TlRbLi2TeSe (Pmm2), 3 + 3 superlattice by DFT (r2SCAN) -> directionally averaged hole effective mass (harmonic mean) 0.557 m₀
CaCuAuSn2 (P2/c), 2 + 2 superlattice by hybrid DFT (HSE06) -> formation energy per atom -0.41 eV/atom
cobalt vanadium selenide CoVSe$_{3}$ (No. 11) by WC -> mean density of states in a window of roughly ±0.4 eV centred on E$_{F}$ 0.662 states/eV per atom
MgCaSbH (No. 187) by PET-MAD-S 1.6 (machine-learned potential) -> θ$_{D}$ from the mean sound velocity 268.1 K